Calculated properties

formula	case	theory	Hf–O (ligand alcohol) bond distance [Å]	Hf–O(carboxyl) bond length [Å]	shortest hafnium–water bond length [Å]	longest Hf–O(H2O) bond [Å]
Hf(C₂H₂O₃)(H₂O)₆²⁺ (aq)	dodecahedral, singlet, ligand bound by 1 alcohol O and 1 carboxyl O; ligand, in any protonation state: glycolate	B3LYP-D4/C-PCM with no outer waters	1.999	2.150	2.239	2.327